Calculated properties

[r²SCAN with semicore states] InGaZnO4 with an amorphous structure, Ga atom (bonded to 4 O at 1.83 to 1.86 Å) (the higher in coupling of 2 such), quenched, defect-free, sample ID 8 (remark: such values missed their lab check; a learned potential made the glass): C_Q (e²qQ/h) of ⁷¹Ga = 16.2 MHz